Simulation summary

Calculations on gaseous [V(NH2)4]2 with PBE0-D3(BJ) (remark: a ground state's spin is unsure) yield a shortest center-to-ligand V-N distance of 1.856 Å, a longest V–N coordination distance at the V center of 2.174 Å, an IAO net atomic charge on the central vanadium atom of 1.39 e, a Bader partial charge on the V centre of 2.05 e and an intramolecular distance between the two central atoms of 3.172 Å.
Calculations on a Ga atom (bonded to 4 O at 1.82 to 1.88 Å) in amorphous In-Ga-Zn-O (In:Ga:Zn = 4:2:3) (melt-quench model no. 3, without defects) with r2SCAN with semicore states (remark: such values missed their lab check; a learned potential made the glass) yield a ⁷¹Ga quadrupole coupling C_Q (eQV_zz/h) of 15.6 MHz.
Calculations on a 180° ferroelectric domain wall lying in the (10-10) plane of wurtzite SiC (zigzag inversion domain boundary of IDB* type, (0001) biaxial strain of +2%) with r²SCAN (remark: not checked against measurements) yield a γ_DW of 420.6 mJ/m², an E_a for one-step motion of the whole domain wall, per unit area of 919.2 mJ/m² and a change in polarization across the domain wall of 366.5 μC/cm².
With r²SCAN, we obtain for antipolar orthorhombic (Pbca) ZrO2 doped with 6.25 cat.% Y, charge-compensated by oxygen vacancies on 1.56% of the O sites (film constrained in plane to the (111) net of the polar phase, biaxially strained by +1%, own lowest-energy orientation, alloy modeled by one Zr30Y2O63 SQS) (remark: not checked against measurements) an energy referenced to the polar Pca21 film of -3.0 meV per formula unit.
With r2SCAN+rVV10, we obtain for the reaction Ga* + F* + CH4(g) → Ga(CH3)* + HF(g) at the added Ga atom (originally bonded to 6 F) on GaF3(01-12) with a single extra GaF3 formula unit (2.01 nm² supercell) (remark: not checked against measurements) a reaction energy of ligand uptake of 0.56 eV.
With r²SCAN, we obtain for an In atom (bonded to 5 O at 2.08 to 2.15 Å) in amorphous In-Ga-Zn oxide (In:Ga:Zn = 2:1:2) (defect-free, quenched sample 1) (remark: such values missed their lab check, which had only other elements; a learned potential made the glass) a quadrupole coupling constant C_Q of ¹¹⁵In of 277 MHz and a η_Q of 0.05.
With transition-state theory on r2SCAN+rVV10, we obtain for the reaction [C4H9O3P]H* + Hf(NMe2)4 → [C4H9O3P]Hf(NMe2)3* + HNMe2 (Hf(NMe2)4 = tetrakis(dimethylamido)hafnium) at a full inhibitor layer of butylphosphonic acid (bound by BuPO3H2 + OH* → PC4H10O3* + H2O; 0.7 per nm²) on methylated a-SiO2 representing SiOCH, with surface densities of 2.8 nm⁻² for Si-CH3 and 1.4 nm⁻² for OH (1.45 nm² supercell, gas pressure 10 Pa) (remark: not checked against measurements; one patch of a glass that a learned potential made; the slab may have a lower form; with estimated vibrations) an Arrhenius activation energy of the gaseous product's desorption step, 250 °C of 0.73 eV, a log10(A_des / s⁻¹) for the gaseous product at 250 °C of 17.7 and a log10 k_des (k_des in s⁻¹) for the gaseous product at 250 °C of 10.7.
Calculations on the polar Pca2₁ phase of Hf0.5Zr0.5O2 with 3.12 cat.% Lu and 3.12 cat.% Ta (zero stress, single Hf15Zr15LuTaO64 SQS cell, homogeneous polarization switching with polar and spacer layers interchanged) with PBEsol (remark: the same calculation in r2SCAN+rVV10 missed its lab check; another path to the same state is lower; real films switch at far lower fields) yield an intrinsic switching field from the maximum slope of the energy path, forward of 15.3 MV/cm and an ideal coercive field from the steepest point of the switching energy profile, backward of 15.8 MV/cm.
Calculations on an O atom (neighbours In at 2.09 Å (which has 6 O), In at 2.09 Å (6 O), In at 2.19 Å (6 O); 2.58 Å from the defect) at interstitial H (charge -1; as H on metal; nearest metals Ga at 1.5 Å, In at 2.3 Å, In at 2.5 Å, In at 3.3 Å and Ga at 3.4 Å) in a-InGaO (In:Ga = 3:1) with r2SCAN ΔSCF (remark: not checked against measurements; a learned potential made the glass; usually not the lowest form at this charge; includes a lasting rearrangement of the glass; without the cell's charged background, about 0.2 eV higher per unit of positive charge) yield a XPS chemical shift ΔE_b of the O 1s level relative to its mean in the defect-free film of -0.98 eV.
Calculations on the ligand transfer F* + Zn(CH3)2 → CH3* + ZnF(CH3), which hands CH3 to a top Hf atom (originally bonded to 5 F and 1 O) on amorphous HfO2 (6.7 F nm⁻²) (1.19 nm² supercell) with rev-vdW-DF2//r2SCAN+rVV10 (remark: not checked against measurements; one patch of a glass that a learned potential made; the surface is metastable, as it has a lower form) yield an E_ads of the reactant prior to reaction (more negative = stronger binding) of -0.64 eV, a net reaction energy including product desorption, relative to the separated reactants of 1.14 eV, a reaction energy with products still adsorbed, relative to the separated reactants of 0.31 eV and a desorption energy of the product molecule of 0.82 eV.
With r2SCAN+rVV10, we obtain for a slab model of the orthorhombic Pca21 ZrO2 (111) surface (free-standing, 5 cation layers) (polar along c, each face carrying 3 NH3 per 46 Å² surface cell) (remark: not checked against measurements; includes the effect of the field from its faces' net charge) a surface excess stress per side of the slab, parallel to the 7.17 Å cell axis (negative if compressive) of -0.03 N/m, an excess stress per surface transverse to the 7.17 Å cell edge (positive values tensile) of 0.23 N/m and an absolute in-plane excess shear stress per surface parallel to the 7.17 Å cell edge of 0.08 N/m.
Calculations on tricarbonyl(1,3-cyclohexadiene)ruthenium adsorbed on diamond(100)-(2×1), with one H on each dimer atom (associative (non-dissociative) adsorption at 0.99 nm⁻²) with ωB97M-V//r2SCAN+rVV10 (remark: not checked against measurements) yield a binding energy to the surface (negative if bound) of -0.64 eV.
With scalar-relativistic ωB97M-V, we obtain for an isolated Al⁰–La⁰ atom pair (lowest-energy state found, with respect to the isolated atoms) (remark: not checked against measurements) an interatomic potential energy U(r) at r = 0.25 Å of 7724.9 eV, an interatomic potential energy U(r) at r = 0.3 Å of 5138.0 eV, an interatomic potential energy U(r) at r = 0.35 Å of 3512.7 eV, an interatomic potential energy U(r) at r = 0.4 Å of 2453.8 eV, an interatomic potential energy U(r) at r = 0.45 Å of 1769.7 eV and an interatomic potential energy U(r) at r = 0.5 Å of 1318.1 eV.
With r²SCAN, we obtain for N at the Σ11 (113)[1-10] STGB in bcc Mo (1 solute atom per 0.99 nm²) (remark: this method missed its lab check) a lowest segregation energy, referenced to an interstitial site in bulk Mo (negative values favour segregation) of -2.53 eV.
With HSE06, we obtain for an O vacancy near the interface of amorphous HfO2 on amorphous In2O3 (6.5 Å into the amorphous In2O3 from interface 2, at a site bonded to 4 In) (remark: one site in one model; one charge is only metastable; the glass itself may hold the carrier; not converged with the cell's size; a lower structure may be missing; this method missed its lab check) a +2/+1 CTL referenced to the VBM of amorphous In2O3 of 2.86 eV, a thermodynamic transition level (+2/+1), energy below the conduction band minimum of amorphous In2O3 of -0.83 eV, a +2/+1 CTL referenced to the VBM of amorphous HfO2 of 2.96 eV, a thermodynamic transition level (+2/+1), energy below the conduction band minimum of amorphous HfO2 of 2.59 eV, a +2/0 CTL referenced to the VBM of amorphous In2O3 of 2.43 eV and a thermodynamic transition level (+2/0), energy below the conduction band minimum of amorphous In2O3 of -0.40 eV.
With r2SCAN+rVV10, we obtain for the reaction Cl* + SiMe3* → SiMe3Cl (ligand's removal by a reducing agent's fragment; following SiMe3Cl → SiMe3* + Cl*; the grafted Si is bonded to one Al of the surface) on clean Al(111) (1.10 nm² supercell) a ZPE correction to the barrier of 0.01 eV and a zero-point correction to ΔE_rxn, to the separated products of 0.01 eV.
With r2SCAN+rVV10, we obtain for the polar Pca2₁ phase of HfO2 with 3.12 cat.% Ba and compensating vacancies on 1.56% of O sites ((111) film, in-plane biaxial strain +2%, a single quasi-random Hf31BaO63 configuration) (remark: not checked against measurements) a mean strain-clamped static permittivity, electronic plus ionic of 23.5, an out-of-plane static dielectric constant at fixed strain of 21.7, a mean electronic dielectric constant of 4.69, an ε_aa(0) at fixed strain, a being the long axis of 20.5, an ε_22(0), electronic plus ionic, at fixed strain of 24.9 and a polar-axis (c) static dielectric constant, strain-clamped of 25.1.
Calculations on gaseous Ta(NtBu)(NH2) (name: amido(tert-butylimido)tantalum) with ωB97M-V//ωB97X-D3(BJ) yield a Ta 5d AO contribution to the excess-electron MO (optimized anion) of 89 %, a Ta 6s AO contribution to the excess-electron MO (optimized anion) of 8 % and a root-mean-square orbital radius r_rms of the excess electron (relaxed anion) of 1.5 Å.
Calculations on the reaction Ru(acac)3* → Ru(acac)2* + acac* on Al-terminated RuAl(100) precovered with 1.2 acac per nm² (1.61 nm² cell, acac: acetylacetonate) with harmonic transition-state theory on optB88-vdW//rev-vdW-DF2 (remark: the same calculation in rev-vdW-DF2 missed its lab check on clean surfaces' barriers; the path may rise further; any barrier to entering the layer is left out; only an estimate, as no saddle converged; may be too fast, as any rise to the separated fragments isn't counted) yield a log10(reaction probability per collision from the gas) at 300 °C, site blocking by the layer ignored of 0.0.
With B2GP-PLYP-D3(BJ)//ωB97X-D3(BJ), we obtain for the gas-phase dissociative ionization e⁻ + ZnMe(SiCl3) → Zn(SiCl3)⁺ + CH3 + 2 e⁻ (remark: not checked against measurements) a thermochemical onset at 0 K of 10.19 eV.
With optB88-vdW//rev-vdW-DF2, we obtain for the reaction cyclo[CH(SiI)CHCHCHCH]* → (Cp)* + SiI* on Si-terminated CoSi2(111) (remark: not checked against measurements) a ΔE_r (each adsorbed species calculated separately) of 0.21 eV.
Calculations on (cyclopentadienyl)tris(dimethylamido)hafnium adsorbed on a full inhibitor layer of butylamine (bound by BuNH2 → C4H11N*; 1.7 per nm²) on a-Si3N4 with 4.3 NH2/nm² and 4.3 NH/nm² (1.16 nm² supercell, gas pressure 10 Pa) with transition-state theory on ωB97M-V//r2SCAN+rVV10 (remark: not checked against measurements; one patch of a glass that a learned potential made; the slab has a lower form; with estimated vibrations) yield a log10 θ_mol,eq (fractional, non-reactive) at 250 °C of -4.1.
Calculations on slip by 1/6[11-2] on (111) in cubic CdTe (F-43m, #216) (glide set, 3% tensile strain normal to the slip plane, including the work done against the constant normal stress) with r²SCAN yield a magnitude of the slip vector of 2.677 Å.
With r2SCAN+rVV10, we obtain for niobium substituting for molybdenum next to one hydrogen adatom in free-standing monolayer 2H-MoSe2 (remark: the same atoms are lower as another defect; not checked against measurements) an association energy for neutral pair from neutral constituents (positive = bound) of 1.29 eV.
Calculations on an O atom (bonded to 2 In and 2 Ga at 1.86 to 2.20 Å) in amorphous In-Ga-Zn-O (In:Ga:Zn = 5:1:3) (melt-quench model no. 3, without defects) with r²SCAN (remark: such values missed their lab check; a learned potential made the glass; the sign means little, as η is near 1) yield a NQCC C_Q for ¹⁷O of 2.42 MHz and a η_Q of 0.97.
Calculations on an O atom (of a hydroxyl; neighbours In at 2.12 Å (which has 6 O), In at 2.12 Å (5 O), In at 2.38 Å (6 O); H at 0.978 Å; 0.98 Å from the defect) at interstitial H (charge +1; as a hydroxyl; nearest metals In at 2.3 Å, In at 2.6 Å, Zn at 2.6 Å, In at 2.6 Å and In at 2.8 Å) in amorphous In-Ga-Zn-O (In:Ga:Zn = 4:1:1) (broadening width 1 eV, energies corrected to reproduce the experimental peak in ZnO) with LAK with a full core hole on r2SCAN geometries (remark: not checked against measurements; a learned potential made the glass) yield a maximum cross-section σ_max of the 1st of 2 O K-edge absorption peaks of 1.20 Mb and an absolute height of the 2nd of 2 peaks in the oxygen K-edge absorption spectrum of 1.08 Mb.
With PBE0-D3(BJ)//ωB97X-D3(BJ), we obtain for the gas-phase dissociative ionization e⁻ + BMe2(NHtBu) → BMe(NHtBu)⁺ + CH3 + 2 e⁻ (remark: not checked against measurements) a thermochemical onset at 0 K of 9.77 eV.
With PBE0-D3(BJ), we obtain for gaseous MoCl4(PMe3)2 a shortest center-to-ligand Mo-Cl distance of 2.336 Å, a longest Mo–Cl coordination distance at the Mo center of 2.349 Å, a Mo-P internuclear separation (center-ligand) of 2.542 Å, an IAO net atomic charge on the central molybdenum atom of 0.98 e and a Bader partial charge on the Mo centre of 1.78 e.
Calculations on oxygen-vacancy–hydrogen complex near the interface of an amorphous HfO2 film on amorphous InGa3Zn2O8 (1.4 Å into the a-InGa3Zn2O8 from interface 1) with HISS (remark: one site in one model; shallow levels aren't counted; the passivant doesn't stay bonded at the defect; includes a wider rearrangement of the stack; its depth differs with its charge) yield a stable charge state at the VBM of amorphous InGa3Zn2O8 of 3 e and a q at E_F = E_CBM of amorphous InGa3Zn2O8 of 1 e.
Calculations on CH3CO(a) → CH3C(a) + O(a) on the Rh(111) facet with optB88-vdW//rev-vdW-DF2 (remark: the same calculation in rev-vdW-DF2 missed its lab check) yield an E_a from the adsorbed reactant of 1.36 eV.
Calculations on NH2 adsorbed on TiN(111), with a full layer of NH in the places of the next N (coverage 1.08 per nm², intact) with r2SCAN+rVV10 (remark: an idealized termination; at best metastable, as a reacted form is lower in r2SCAN+rVV10; a bond of the surface opens) yield a Bader net charge on the adsorbed molecule or its fragments of -0.57 e, a change in surface work function due to the adsorbate of -0.15 eV and an adsorbate spin magnetic moment from Hirshfeld partitioning (absolute value) of 0.00 μB.
With ωB97M-V/C-PCM//B3LYP-D4, we obtain for the conversion of Si(OCH2CH3)4 and H2O to CH3CH2OH and Si(OH)(OCH2CH3)3 in an aqueous medium (1 M undissociated species in pure water, implicit solvent only) (remark: checked against only a few measurements) a Gibbs free energy of reaction at 25 °C of -14.1 kJ mol⁻¹.